ε-GaSe(0001)/orthorhombic MoO₃(100) by r2SCAN+rVV10 → work per unit area to separate the interface into two free surfaces 0.179 J/m², shortest nearest-neighbor distance across the interface 3.17 Å, interfacial dipole shift -1.25 eV